First-principles data

RuSi (space group Pm3̄m, #221), (111) biaxial tension, equal in-plane strains, zero out-of-plane normal stress / DFT-r2SCAN (remark: past the first instability in r2SCAN) / strain energy at 6% biaxial strain 90.2 meV atom⁻¹ / strain energy at 8% biaxial strain 158.7 meV atom⁻¹ / strain energy at 10% biaxial strain 242.7 meV atom⁻¹ / strain energy at 12% biaxial strain 339.2 meV atom⁻¹ / strain energy at 14% biaxial strain 445.5 meV atom⁻¹ / strain energy at 16% biaxial strain 559.2 meV atom⁻¹
Al₂MgO₄ (space group Fd3̄m, #227), spinel structure, uniaxial tension along [100], other stresses relaxed / DFT-r2SCAN / E_strain at tensile strain ε = 1% 0.5 meV atom⁻¹ / E_strain at tensile strain ε = 2.5% 3.2 meV atom⁻¹ / E_strain at tensile strain ε = 5% 12.9 meV atom⁻¹ / E_strain at tensile strain ε = 7.5% 28.8 meV atom⁻¹ / E_strain at tensile strain ε = 10% 50.5 meV atom⁻¹ / E_strain at tensile strain ε = 12.5% 76.9 meV atom⁻¹
CuI (space group F4̄3m, #216), under (111)[112̄] shear, all other stress components relaxed / DFT-r2SCAN / deformation energy (21% strain in shear) 35.5 meV atom⁻¹ / deformation energy (24.5% strain in shear) 46.5 meV atom⁻¹ / deformation energy (28% strain in shear) 58.5 meV atom⁻¹ / deformation energy (31.5% strain in shear) 71.1 meV atom⁻¹ / deformation energy (35% strain in shear) 84.3 meV atom⁻¹ / deformation energy (38.5% strain in shear) 97.9 meV atom⁻¹
KTaO3 (space group Pm-3m), cubic perovskite structure, in tension along [111], other stresses relaxed / DFT-r2SCAN (remark: run without spin, though a magnetic state lies lower at the highest stress; past the first instability in r2SCAN) / E_strain at tensile strain ε = 1% 1.1 meV atom⁻¹ / E_strain at tensile strain ε = 2.5% 6.7 meV atom⁻¹ / E_strain at tensile strain ε = 5% 26.1 meV atom⁻¹ / E_strain at tensile strain ε = 7.5% 57.5 meV atom⁻¹ / E_strain at tensile strain ε = 10% 100.1 meV atom⁻¹ / E_strain at tensile strain ε = 12.5% 153.3 meV atom⁻¹
Ge (space group Fd3̄m, #227), ordered alloy with P substituting for 1 of 16 Ge atoms, Ge₁₅P (F4̄3m), uncharged cell, pure shear stress on (111) along [112̄], other stresses zero / DFT-r2SCAN / deformation energy (42% strain in shear) 239.8 meV atom⁻¹ / deformation energy (45.5% strain in shear) 266.8 meV atom⁻¹
BaO₃Sn (space group Pm3̄m, #221), cubic perovskite phase, loaded in tension along [100] under uniaxial-stress conditions / DFT-r2SCAN (remark: past the first instability in r2SCAN) / E_strain at tensile strain ε = 7.5% 47.9 meV atom⁻¹ / E_strain at tensile strain ε = 10% 78.7 meV atom⁻¹ / E_strain at tensile strain ε = 12.5% 113.8 meV atom⁻¹ / E_strain at tensile strain ε = 15% 151.9 meV atom⁻¹ / E_strain at tensile strain ε = 17.5% 192.0 meV atom⁻¹ / E_strain at tensile strain ε = 20% 233.2 meV atom⁻¹
Se₂W (space group P6₃/mmc, #194), polytype 2H, shear plane (0001), shear direction [21̄1̄0], other σij = 0 / r²SCAN+rVV10 / deformation energy (8.8% strain in shear) 5.5 meV atom⁻¹ / deformation energy (10.5% strain in shear) 6.8 meV atom⁻¹
Fe (space group Im3̄m, #229), under uniaxial tension along [110], all other stress components relaxed / DFT-PBEsol / E_strain at tensile strain ε = 1% 1.0 meV atom⁻¹ / E_strain at tensile strain ε = 2.5% 6.1 meV atom⁻¹ / E_strain at tensile strain ε = 5% 23.1 meV atom⁻¹ / E_strain at tensile strain ε = 7.5% 48.9 meV atom⁻¹ / E_strain at tensile strain ε = 10% 82.8 meV atom⁻¹ / E_strain at tensile strain ε = 12.5% 123.9 meV atom⁻¹
Al₃V (space group I4/mmm, #139), D0₂₂, (010)[100] shear, other stress components relaxed / DFT-r2SCAN / deformation energy (21% strain in shear) 261.1 meV atom⁻¹ / deformation energy (24.5% strain in shear) 340.8 meV atom⁻¹ / deformation energy (28% strain in shear) 421.7 meV atom⁻¹ / deformation energy (31.5% strain in shear) 502.6 meV atom⁻¹
NNb (space group Fm3̄m, #225), under uniaxial tension along [210], all other stress components relaxed / DFT-r2SCAN (remark: in r2SCAN the structure is unstable, or nearly so, even before it's strained) / E_strain at tensile strain ε = 1% 1.0 meV atom⁻¹ / E_strain at tensile strain ε = 2.5% 6.1 meV atom⁻¹ / E_strain at tensile strain ε = 3.8% 13.7 meV atom⁻¹ / E_strain at tensile strain ε = 4.4% 18.2 meV atom⁻¹ / E_strain at tensile strain ε = 5% 23.2 meV atom⁻¹ / E_strain at tensile strain ε = 6.2% 34.3 meV atom⁻¹